[r2SCAN+rVV10] AlCl3 adsorbate on the clean (0001) surface of titanium, coverage 0.84 per nm², intact (remark: may include a change of the slab's magnetic state; the slab's magnetism is unchecked; the slab's magnetism is probably much exaggerated; at best metastable, as a reacted form is lower in r2SCAN+rVV10): Φ(with adsorbate) − Φ(without adsorbate) = 0.30 eV, adsorbate spin magnetic moment from Hirshfeld partitioning (absolute value) = 0.17 Bohr magnetons